First-principles data

TiGeSi2N4O2 [P1] by DFT-PBE -> static dielectric constant 8
Si4H, freestanding sheet, H → Cl in the outermost H layer by HSE06@PBE -> ionization potential 6.0 eV
SnPbTe2 [R-3m, No. 166], (11-20) surface, film thickness 8.9 Å by SevenNet-0 (machine-learned potential) -> surface energy 0.2 J/m²
TaMoN2 [P3m1] by DFT-PBEsol -> lattice constant a 3.074 Å, lattice constant c 6.014 Å, density 10.29 g/cm³, mean distance to the nearest neighbour 1.958 Å, shortest distance between two atoms 1.950 Å